Calculated properties

Crystal	Space group	System	Method	Remark	Density of states within about 0.2 eV of the Fermi energy [states/eV per atom]
InBi	P4/nmm	(100) surface, 14.7 Å film	DFT-LDA	doubtful	0.519